First-principles data

[PBEsol on HSE06 geometries] monoclinic ZrO2 [P21/c], Al on Zr's site next to Al on Zr's site, charge -1, spin 1/2, about C1 symmetry, nucleus: Zr with 7 O at 2.09 to 2.25 Å, 3.42 Å from the atom with the most spin (remark: this charge is never the stable one; the isotropic part lacks core polarization): axial ⁹¹Zr hyperfine coupling b (A∥ = a + 2b) = -0.21 MHz